Computed values

PBEsol run on tetragonal UCuSb2 (P4/nmm, #129), (101) surface plane, 11.7 Å thick layer finished: net magnetic moment = 0.6 μB per atom
HSE06 run on CoNi (P-3m1), (10-11) surface, 6.2 Å film (remark: doubtful: the cells may be in different spin or electronic states, so their differences needn't come from the stated change) finished: net magnetic moment = 1.4 μB per atom